When Ta6CrOsRu4 (Immm) (at 6 GPa) is calculated with DFT (PBEsol), the electronic density of states near the Fermi level (within about 0.4 eV) is 0.853 states/eV per atom.